With r2SCAN + dilute-defect thermodynamics, we obtain for MoSi2 (I4/mmm, #139) (0.2 at.% excess Si) (remark: this method missed its lab check on diffusion in compounds; a lower path may exist; may not be converged with the cell's size) a Q_eff ∥ c (300 °C, Si antisite-vacancy pair, formation + migration) of 6.61 eV, an effective activation energy of Mo interstitial diffusion along the c axis at 300 °C (formation + migration) of 13.97 eV and an effective activation energy of Si interstitial diffusion along the c axis at 300 °C (formation + migration) of 6.58 eV.